First-principles data

Compound  Case  Method  Remark  Result
amorphous Si30B8O72 (borosilicate glass, 4 B : 15 Si)  one CO2 molecule, at one cell's bottleneck, in a ring of 7 Si, 3 B and 10 O atoms, centred 2.44 Å from the nearest atom of the undisturbed glass, closest contact C to O 2.69 Å  transition-state theory on r²SCAN+rVV10  not checked against measurements; the glass is a bond-switching model; uncertain by an order of magnitude or more; a real film may be far more permeable  cell-specific log10 permeability (mol/(m s Pa), dilute gas, T = 200 °C) -17.0; cell-specific log10 permeability (mol/(m s Pa), dilute gas, T = 400 °C) -16.4; cell-specific log10 permeability (mol/(m s Pa), dilute gas, T = 900 °C) -15.6
amorphous GeO2  one Ar atom  transition-state theory on rev-vdW-DF2 on r²SCAN+rVV10 geometries  not checked against measurements; a learned potential made the glass; uncertain by an order of magnitude or more; a real film may be far more permeable  log10 permeability in mol/(m s Pa) at 25 °C (dilute-gas limit, median of 5 cells) -32.3; log10 permeability in mol/(m s Pa) at 200 °C (dilute-gas limit, median of 5 cells) -25.6; log10 permeability in mol/(m s Pa) at 400 °C (dilute-gas limit, median of 5 cells) -22.2
TiSi2O6 in the amorphous state  one H2O molecule  transition-state theory on r²SCAN on r²SCAN+rVV10 geometries  not checked against measurements; a learned potential made the glass; uncertain by an order of magnitude or more; a real film may be far more permeable; in some cells one of the path's saddles is unconfirmed, so the barrier may be too low, or a lower path may be missing  log10 permeability in mol/(m s Pa) at 200 °C (dilute-gas limit, median of 5 cells) -19.6; log10 permeability in mol/(m s Pa) at 400 °C (dilute-gas limit, median of 5 cells) -18.5; log10 permeability in mol/(m s Pa) at 900 °C (dilute-gas limit, median of 5 cells) -17.1
ZrSiO4 in the amorphous state  one N2 molecule  transition-state theory on r²SCAN on r²SCAN+rVV10 geometries  not checked against measurements; a learned potential made the glass; uncertain by an order of magnitude or more; a real film may be far more permeable; in some cells what the saddle joins is unconfirmed, or the barrier is only a lower bound for its path  log10 permeability in mol/(m s Pa) at 25 °C (dilute-gas limit, median of 5 cells) -58.9; log10 permeability in mol/(m s Pa) at 200 °C (dilute-gas limit, median of 5 cells) -43.0; log10 permeability in mol/(m s Pa) at 400 °C (dilute-gas limit, median of 5 cells) -34.9; log10 permeability in mol/(m s Pa) at 900 °C (dilute-gas limit, median of 5 cells) -26.5
amorphous GeSe  one H2O molecule  transition-state theory on rev-vdW-DF2 on r²SCAN+rVV10 geometries  not checked against measurements; a learned potential made the glass; may hold only below about 10^4 Pa; uncertain by an order of magnitude or more; a real film may be far more permeable; in some cells a lower path may be missing, or what the saddle joins is unconfirmed, or the barrier is only a lower bound for its path  log10 permeability in mol/(m s Pa) at 25 °C (dilute-gas limit, median of 5 cells) -29.4
amorphous SiOₓ with x = 1.5 (modelled as Si44O66)  one HF molecule, at one cell's bottleneck, in a ring of 14 Si and 12 O atoms, centred 3.04 Å from the nearest atom of the undisturbed glass, closest contact H to O 2.68 Å  transition-state theory on r²SCAN+rVV10  not checked against measurements; the glass is a bond-switching model; may hold only below about 10^2 Pa; a lower path may be missing; uncertain by an order of magnitude or more; a real film may be far more permeable  cell-specific log10 permeability (mol/(m s Pa), dilute gas, T = 25 °C) -8.8